Calculated properties

crystal & symmetry & theory & net magnetic moment μ [μB/atom] \\
\hline
C3P4 & P-43m & r2SCAN+rVV10 & 0.00 \\
ordered In0.25Al0.75As & P-43m, cubic & r2SCAN & 0.00 \\
MoSi2-type Ti2Pd & I4/mmm, tetragonal & r2SCAN & 0.00 \\
CuMgO2 & Cmme, orthorhombic & r2SCAN & 0.00 \\
Mg2CrIr5B2 & P4/mbm & r2SCAN & 0.00 \\
ordered Sr0.25Ca0.75O & R-3m, rhombohedral & r2SCAN & 0.00 \\
NaLaNi & Cmcm, orthorhombic & r2SCAN & 0.00 \\
La23HfAl72 & P-6m2, hexagonal & r2SCAN & 0.00 \\